## amorphous InZnO_x (In/Zn = 1/5), O atom (neighbours Zn at 2.07 Å (which has 3 O), Zn at 2.11 Å (5 O), Zn at 2.11 Å (4 O), Zn at 2.14 Å (4 O), In at 2.24 Å (6 O); 2.58 Å from the defect) at an O vacancy (charge 0; the missing O was bonded to 4 Zn; nearest metals Zn at 1.7 Å, Zn at 1.7 Å, Zn at 1.8 Å, Zn at 2.4 Å and Zn at 3.2 Å)
r2SCAN results
remark: not checked against measurements; a learned potential made the glass; with the core hole its sign may differ
O 1s binding energy shift in the initial-state approximation, relative to the O mean in the pristine film: 0.05 eV
O 1s binding energy shift in the initial-state approximation, relative to the same atom without the defect: 0.28 eV

## amorphous InGaO_x (In/Ga = 2/1), O atom (bonded to 1 In and 2 Ga; 2.83 Å from the defect) at an O vacancy holding one H (charge +1; as H on metal; the missing O was bonded to 3 In and 1 Ga; nearest metals In at 2.2 Å, In at 2.2 Å, In at 2.2 Å, Ga at 2.3 Å and Ga at 4.0 Å)
r2SCAN results
remark: not checked against measurements; a learned potential made the glass; without the cell's charged background, about 0.2 eV higher per unit of positive charge; with the core hole its sign may differ
O 1s binding energy shift in the initial-state approximation, relative to the O mean in the pristine film: -0.03 eV
O 1s binding energy shift in the initial-state approximation, relative to the same atom without the defect: 0.29 eV

## a-InGaZnO (In:Ga:Zn = 5:1:6), O atom (bonded to 3 In; 2.65 Å from the defect) at an O vacancy holding one H (charge -1; as H on metal; the missing O was bonded to 3 In and 1 Ga; nearest metals In at 2.2 Å, In at 2.6 Å, Ga at 2.7 Å, In at 2.8 Å and In at 3.3 Å)
r2SCAN results
remark: not checked against measurements; a learned potential made the glass; it may ionize in a larger cell; metals trap two of the electrons, and in HSE06 such forms are almost never as stable as charge +1; without the cell's charged background, about 0.2 eV higher per unit of positive charge; with the core hole its sign may differ
O 1s binding energy shift in the initial-state approximation, relative to the O mean in the pristine film: -0.66 eV
O 1s binding energy shift in the initial-state approximation, relative to the same atom without the defect: -0.01 eV

## amorphous In-Ga-Zn oxide (In:Ga:Zn = 2:1:3), O atom (bonded to 2 In and 2 Zn; 2.62 Å from the defect) at interstitial H (charge +1; as a hydroxyl; nearest metals In at 2.6 Å, Ga at 2.6 Å, In at 2.7 Å, In at 3.1 Å and In at 3.2 Å)
r2SCAN results
remark: not checked against measurements; a learned potential made the glass; includes a lasting rearrangement of the glass; without the cell's charged background, about 0.2 eV higher per unit of positive charge; with the core hole its sign may differ
O 1s binding energy shift in the initial-state approximation, relative to the O mean in the pristine film: 0.08 eV
O 1s binding energy shift in the initial-state approximation, relative to the same atom without the defect: -0.15 eV

## amorphous Ga-Zn oxide (Ga:Zn = 2:1), O atom (neighbours Ga at 1.88 Å (which has 4 O), Ga at 1.90 Å (4 O), Ga at 1.92 Å (5 O)), defect-free, quenched sample 6
r2SCAN results
remark: not checked against measurements; a learned potential made the glass
O 1s binding energy shift in the initial-state approximation, relative to the O mean in the pristine film: 0.54 eV

## amorphous Ga-Zn oxide (Ga:Zn = 1:5), O atom (bonded to 5 Zn; 2.91 Å from the defect) at interstitial H (charge +1; as a hydroxyl; nearest metals Zn at 2.4 Å, Zn at 2.5 Å, Zn at 2.5 Å, Zn at 2.6 Å and Zn at 2.8 Å)
r2SCAN results
remark: not checked against measurements; a learned potential made the glass; includes a lasting rearrangement of the glass; without the cell's charged background, about 0.2 eV higher per unit of positive charge; with the core hole its sign may differ
O 1s binding energy shift in the initial-state approximation, relative to the O mean in the pristine film: 0.12 eV
O 1s binding energy shift in the initial-state approximation, relative to the same atom without the defect: 0.40 eV

## a-InGaZnO (In:Ga:Zn = 3:2:1), O atom (bonded to 2 In and 2 Ga; 2.59 Å from the defect) at an O vacancy (charge 0; the missing O was bonded to 1 In and 2 Ga; nearest metals In at 1.7 Å, Ga at 1.8 Å, Ga at 2.6 Å, Ga at 3.1 Å and In at 3.8 Å)
r2SCAN results
remark: not checked against measurements; a learned potential made the glass; with the core hole its sign may differ
O 1s binding energy shift in the initial-state approximation, relative to the O mean in the pristine film: 0.71 eV
O 1s binding energy shift in the initial-state approximation, relative to the same atom without the defect: 0.46 eV

## amorphous In-Zn oxide (In:Zn = 2:1), O atom (bonded to 2 In and 2 Zn; 2.90 Å from the defect) at interstitial H (charge +1; as a hydroxyl; nearest metals In at 2.7 Å, In at 2.8 Å, Zn at 2.8 Å, In at 2.9 Å and In at 3.1 Å)
r2SCAN results
remark: not checked against measurements; a learned potential made the glass; without the cell's charged background, about 0.2 eV higher per unit of positive charge; with the core hole its sign may differ
O 1s binding energy shift in the initial-state approximation, relative to the O mean in the pristine film: -0.05 eV
O 1s binding energy shift in the initial-state approximation, relative to the same atom without the defect: 0.17 eV

## Ga2O3 in the amorphous state, O atom (bonded to 3 Ga; to 4 Ga without the defect; 3.60 Å from the defect) at an O vacancy (charge 0; the missing O was bonded to 4 Ga; nearest metals Ga at 2.0 Å, Ga at 2.1 Å, Ga at 2.3 Å, Ga at 2.3 Å and Ga at 3.1 Å)
r2SCAN results
remark: not checked against measurements; a learned potential made the glass; with the core hole its sign may differ
O 1s binding energy shift in the initial-state approximation, relative to the O mean in the pristine film: -0.24 eV
O 1s binding energy shift in the initial-state approximation, relative to the same atom without the defect: 0.10 eV

## amorphous InZnO_x (In/Zn = 5/1), O atom (bonded to 3 In and 1 Zn; to 4 In without the defect; 3.76 Å from the defect) at interstitial H (charge -1; as a hydroxyl; nearest metals Zn at 2.4 Å, In at 2.6 Å, In at 2.6 Å, In at 2.7 Å and In at 2.9 Å)
r2SCAN results
remark: not checked against measurements; a learned potential made the glass; metals trap two of the electrons, and in HSE06 such forms are almost never as stable as charge +1; includes a lasting rearrangement of the glass; without the cell's charged background, about 0.2 eV higher per unit of positive charge; with the core hole its sign may differ
O 1s binding energy shift in the initial-state approximation, relative to the O mean in the pristine film: -0.82 eV
O 1s binding energy shift in the initial-state approximation, relative to the same atom without the defect: -0.51 eV

## amorphous InZnO_x (In/Zn = 1/1), O atom (bonded to 3 In and 1 Zn; 3.79 Å from the defect) at interstitial H (charge +1; as a hydroxyl; nearest metals In at 2.6 Å, In at 2.7 Å, In at 2.8 Å, Zn at 3.0 Å and In at 3.1 Å)
r2SCAN results
remark: not checked against measurements; a learned potential made the glass; without the cell's charged background, about 0.2 eV higher per unit of positive charge; with the core hole its sign may differ
O 1s binding energy shift in the initial-state approximation, relative to the O mean in the pristine film: 0.52 eV
O 1s binding energy shift in the initial-state approximation, relative to the same atom without the defect: 0.21 eV

## amorphous In-Zn oxide (In:Zn = 1:3), O atom (bonded to 4 Zn; 2.47 Å from the defect) at an O vacancy holding one H (charge -1; as H on metal; the missing O was bonded to 2 In and 1 Zn; nearest metals Zn at 1.9 Å, In at 2.1 Å, In at 2.2 Å, Zn at 2.6 Å and Zn at 2.9 Å)
r2SCAN results
remark: not checked against measurements; a learned potential made the glass; it may ionize in a larger cell; metals trap two of the electrons, and in HSE06 such forms are almost never as stable as charge +1; without the cell's charged background, about 0.2 eV higher per unit of positive charge; with the core hole its sign may differ
O 1s binding energy shift in the initial-state approximation, relative to the O mean in the pristine film: -0.03 eV
O 1s binding energy shift in the initial-state approximation, relative to the same atom without the defect: -0.22 eV